First-principles data

r2SCAN+rVV10 predicts that 4H-type KNbO$_3$ (P21 space group, no applied stress) (remark: not checked against measurements; the 4H hexagonal cell's phonons weren't tested) has a mean potassium–ligand distance of 2.950 Å, an ECoN(K) of 11.5, a mean niobium–ligand distance of 1.950 Å and an ECoN(Nb) of 5.

r2SCAN+rVV10 predicts that the etch step *Mg + *OH + HBr(g) → *Mg-Br + H2O(g) (HBr turning OH into H2O; once the site has reacted with 1 HBr) on clean MgO(100) surface (1.41 nm² surface cell) (remark: not checked against measurements) has an E$_{ads}$ = E(surface + reactant) − E(surface) − E(reactant) of -0.70 eV, an energy of the separated products relative to the separated reactants of 0.57 eV, an energy of the adsorbed products relative to the separated reactants of 0.28 eV and a desorption energy of the gas-phase product of 0.28 eV.

r2SCAN with a full core hole gives an O atom (neighbours Ga at 1.87 Å (which has 4 O), In at 2.09 Å (6 O), In at 2.13 Å (5 O), Zn at 2.31 Å (5 O)) in amorphous InGaZnO$_4$ (defect-free melt-quenched model 7, after rearrangement to a lower-energy configuration, 1 eV broadening, energies calibrated against the measured peak of ZnO) (remark: not checked against measurements; a learned potential made the glass) an O K-edge absorption intensity at the top of peak 1 of 2 (as a cross section) of 1.37 Mb and a σ$_{abs}$ at O K-edge peak 2 of 2 of 0.80 Mb.

scalar-relativistic Hartree-Fock gives the isolated neutral Na–Te diatomic system (lowest electronic state found, classical scattering, repulsive part of the potential, vs. center-of-mass energy) (remark: not checked against measurements; the basis may hold a barely bound electron too tightly) a diffusion cross-section Q⁽¹⁾ at E = 3000 eV of 0.516 Å².

TASK on r2SCAN geometries predicts that β-Ga$_2$O$_3$:Sn (C2/m, [Sn] = 6.3×10²⁰ cm⁻³, on 1.67% of Ga sites) (r2SCAN cell dimensions of the dopant-free crystal, periodic neutral dopants on 6-coordinate sites with O ligands, local point group m, spin-orbit effects excluded) (remark: the same calculation in HSE06 missed its lab check) has a Drude optical mass parallel to a for the undoped host bands rigidly filled with the same number of conduction electrons of 0.421 m₀, a conductivity effective mass along b for the undoped host with rigid bands filled to the same electron concentration of 0.403 m₀ and a c*-axis optical effective mass of the pure host with the Fermi level rigidly shifted to give the same electron density of 0.396 m₀.

RPBE//rev-vdW-DF2 gives the reaction (MeCp)* + O* → cyclo[C(CH2)CHCHCHCH]* + OH* on Rh(211) (remark: not checked against measurements) a ΔE$_{rxn}$ (species adsorbed separately) of -0.14 eV.

r2SCAN with semicore states predicts that an O atom (bonded to 2 In and 2 Ga at 1.97 to 2.27 Å) in non-crystalline In–Ga–Zn oxide with [In]:[Ga]:[Zn] = 10:1:1 (defect-free, melt-quenched sample 3) (remark: such values missed their lab check; a learned potential made the glass) has an electric quadrupole coupling constant C_Q of the O-17 nucleus of 1.78 MHz.

r2SCAN+rVV10 on rev-vdW-DF2 geometries gives an ordered monolayer of the thiol C12H10S (R-SH → RS* + H*, R = biphenyl-4-yl, H* on a surface anion) on bare anatase TiO2(101) (5.17 molecules per nm², 2 per cell) (remark: not checked against measurements) a ΔE$_{rxn}$ per molecule (vs uncoated surface + gas, negative if favourable) of -1.02 eV.

r2SCAN+rVV10//rev-vdW-DF2 predicts that *MoO$_2$Br$_2$ + *Al → *MoO$_2$Br + *AlBr on Mo(321) (remark: the same calculation in rev-vdW-DF2 missed its lab check; the barrier may be too low, as DFT didn't follow the whole path) has an energy barrier measured from the isolated adsorbed reactants of 0.63 eV.

LAK on r2SCAN geometries predicts that an O atom (bonded to 2 In and 2 Zn at 1.97 to 2.31 Å) in non-crystalline In–Ga–Zn oxide with [In]:[Ga]:[Zn] = 4:2:3 (defect-free, melt-quenched sample 4) (remark: such values missed their lab check; a learned potential made the glass) has an electric quadrupole coupling constant C_Q of the O-17 nucleus of 2.59 MHz.

DFT (r2SCAN) gives a Ga atom (bonded to 4 O; 3.26 Å from the defect) at interstitial H (charge +1; as a hydroxyl; nearest metals Ga at 2.6 Å, Zn at 2.6 Å, Ga at 2.6 Å, Ga at 2.9 Å and Ga at 3.3 Å) in non-crystalline In–Ga–Zn oxide with [In]:[Ga]:[Zn] = 2:3:1 (remark: such values missed their lab check; a learned potential made the glass) a ⁷¹Ga QCC (C_Q) of 16.1 MHz and a quadrupole asymmetry parameter η of 0.05.

DFT (r2SCAN) gives Pb-doped polar orthorhombic ZrO$_2$ (Pca2₁) with Pb on 9.38% of cation sites and charge-compensating vacancies on 4.69% of O sites (unstressed, one Zr$_{29}$Pb$_3$O$_{61}$ special quasi-random structure, single-domain, long axis labelled 1, positive 3 along the polarization relative to the fluorite parent phase) (remark: not checked against measurements) a piezoelectric charge constant d33 of -2.0 pm/V, a piezoelectric charge constant d31 of -3.7 pm/V, a piezoelectric charge constant d32 of -7.6 pm/V, a piezoelectric charge constant d15 of -6.4 pm/V, a piezoelectric charge constant d24 of 8.6 pm/V and an effective piezoelectric coefficient d33,f of a clamped film along c of -5.22 pm/V.

r2SCAN+rVV10 predicts that S on Mo's site in free-standing monolayer MoS2 (2H) under 2% biaxial compression (remark: such values missed their lab check) has a (-/2-) double acceptor level above the valence band of 2.47 eV, a (-/2-) double acceptor level below the conduction band of -0.44 eV and a vacuum-referenced (-1/-2) charge transition level of -3.63 eV.

harmonic transition-state theory on RPBE//rev-vdW-DF2 gives the reaction Ta(NH3)I3* → Ta(NH2)(HI)I2* on N-terminated ε-TaN(10-11) (remark: only an estimate, as no saddle converged) a log10 of the forward rate constant in s⁻¹ at 200 °C of -8.8, a log10 of the forward rate constant in s⁻¹ at 300 °C of -4.8, a log10 of the forward rate constant in s⁻¹ at 400 °C of -2.0 and a lg(k$_{rev}$/s⁻¹) at 300 °C of 5.3.

PBEsol (partly with r2SCAN force constants) + T-matrix and Boltzmann transport gives a substitutional Y impurity (Y$_{\mathrm{C}}$) in carbon (Fd-3m, no. 227) (q = -1, n$_{def}$ = 1 × 10²⁰ cm⁻³, no scattering by free carriers) (remark: the same calculation in r2SCAN missed its lab check on dopants that give free carriers; from a small supercell, whose images affect the defect strongly) a phonon thermal conductivity at 300 K with mean free paths limited to 20 nm by boundary scattering of 60.4 W/m-K, a phonon thermal conductivity at 300 K with mean free paths limited to 100 nm by boundary scattering of 152 W/m-K and a phonon thermal conductivity at 300 K with mean free paths limited to 1000 nm by boundary scattering of 271 W/m-K.

r2SCAN ΔSCF predicts that Sn on Si's site next to interstitial F in alpha-quartz SiO2 (P3221) (charge -1, atom: O with 1 Si at 1.59 Å and 1 Sn at 1.96 Å, 2.0 Å from the defect) (remark: such values missed their lab check) has an E$_B$(O 1s) − E$_B$(O 1s, perfect crystal) of -2.23 eV, an O 1s initial-state CLS vs. defect-free bulk of -1.68 eV and a ΔE$_B$(O 1s) due to final-state effects (vs. the pristine host) of -0.55 eV.

DFT (r2SCAN) predicts that a missing zinc atom with 2 added H near the interface of amorphous HfO$_2$ on amorphous InGaZn$_4$O$_7$ (a-InGaZn$_4$O$_7$ side of interface 1, d = 2.2 Å) (remark: one site in one model; the defect moves or rebonds away from this site; includes a wider rearrangement of the stack; the passivant doesn't stay bonded at the defect; not checked against measurements) has an E$_b$ relative to 2 free H atoms (positive if bound), E$_F$ at the VBM of a-InGaZn$_4$O$_7$ of 9.97 eV.

r2SCAN+rVV10 predicts that a 2-atom In cluster on bare NiSi(010), in the setting Pnma, whose b is the shortest axis (lowest flat-lying form) (remark: the thin slab distorts; the surface is metastable, as it has a lower form) has a shortest intracluster In–In distance of 3.38 Å, a nearest-neighbor distance to a surface Ni atom of 2.58 Å, a sum of the Bader charges of the cluster atoms of 0.77 e, a net Hirshfeld spin moment of the cluster of 0.0 Bohr magnetons and a binding energy of the cluster to the surface, relative to the free cluster in the same frozen geometry (positive if bound) of 5.49 eV.

rev-vdW-DF2 on r2SCAN+rVV10 geometries predicts that one Sb atom on a free-standing 1H-WSe$_2$ monolayer with a top-bottom Se vacancy pair at the closest possible separation (remark: not checked against measurements) has an activation energy for penetration of the sheet from the site where it lands of 2.68 eV.

optB88-vdW//r2SCAN+rVV10 predicts that tricarbonyl(trimethylenemethane)ruthenium adsorbed on a full inhibitor layer of trimethylamine (bound by NMe3 → C3H8N* + ½ H2; 3.2 per nm²) on clean Ru(0001) (1.57 nm² supercell) (remark: not checked against measurements; it binds more strongly between the inhibitors) has an energy change on adsorption of the intact molecule (negative if bound) of -0.79 eV.

rev-vdW-DF2//r2SCAN+rVV10 gives the reaction [C2H6N]* + HfCl4 → Cl* + [C2H6N]HfCl3* at a full inhibitor layer of (dimethylamino)trimethylsilane (bound by SiMe3(NMe2) → SiC3H9* + C2H6N*; 0.8 per nm²) on amorphous HfO$_2$ with no terminating surface groups (1.19 nm² supercell) (remark: not checked against measurements; in the adsorbed product the ligand only bridges to the surface; one patch of a glass that a learned potential made; other bonds change too) a ΔE, separated reactants → adsorbed products of -3.12 eV.

r2SCAN+rVV10//rev-vdW-DF2 gives the elementary reaction *Al(acac)Cl$_2$ → *Al(acac)Cl + *Cl over Al/Ir-terminated IrAl(110) (acac: acetylacetonate) (remark: the same calculation in rev-vdW-DF2 missed its lab check) an E$_{TS}$ − E$_{IS}$, with the adsorbed reactant as initial state of 0.36 eV and a transition-state energy referenced to the vapor-phase reactant of -1.79 eV.

PBE0-D3(BJ) predicts that the gas-phase reaction NbCl4(OH) → NbCl4 + OH has a r(Nb-O), leaving ligand, reactant geometry of 1.861 Å, a total WMBO to the leaving ligand of 1.09, a relaxed force constant of the bond that breaks of 361 N/m, a net Bader charge on the leaving group in the reactant of -0.48 e and an unrelaxed electronic dissociation energy of 441 kJ mol⁻¹.

transition-state theory on r2SCAN+rVV10 (no better than guessing on published processes) predicts that the initial uptake of HfCl4 after the inhibitor acetylacetone (enol) (100 Pa; a full layer wherever it stays) on clean W(110) vs. amorphous SiO$_2$ with 4.1 OH/nm² (precursor pressure of 10 Pa) (remark: this method missed its lab check on sticking probabilities; first steps on ideal surfaces, not a film's selectivity; one patch of a glass that a learned potential made; the limits are for a further step that takes 1 s or no time; the slab has a lower form; this approach missed its lab check on selectivity; uptake on W(110) is rough) has a lower limit of log10 of the uptake-rate ratio W(110)/SiO$_2$ at 150 °C of -16.3, a lower limit of log10 of the uptake-rate ratio W(110)/SiO$_2$ at 250 °C of -16.6, a lower limit of log10 of the uptake-rate ratio W(110)/SiO$_2$ at 350 °C of -16.8, a maximum log10 ratio of uptake rates, W(110) over SiO$_2$, at 150 °C (upper bound) of -9.5, a maximum log10 ratio of uptake rates, W(110) over SiO$_2$, at 250 °C (upper bound) of -8.6 and a maximum log10 ratio of uptake rates, W(110) over SiO$_2$, at 350 °C (upper bound) of -7.9.